First-principles data

Formula & Space group & Functional & Computed minimum direct energy gap [eV] \\
\hline
Ga2AsPO6 & R3m & r²SCAN & 3.325 \\